Simulation summary

We ran HSE06 on oxygen vacancy (V_O) close to the interface between amorphous Al2O3 and amorphous SiO2 (d = 2.1 Å from interface 2 into a-Al2O3, local coordination 3 × Al) (remark: one site in one model; the glass itself may hold the carrier; this method missed its lab check) and found that its Fermi level above the amorphous Al2O3 VBM at which charge states 0 and -2 have equal formation energy is 5.16 eV, its EC − Et (0/-2, a-Al2O3) is 0.28 eV, its Fermi level above the amorphous SiO2 VBM at which charge states 0 and -2 have equal formation energy is 5.65 eV and its EC − Et (0/-2, a-SiO2) is 1.83 eV.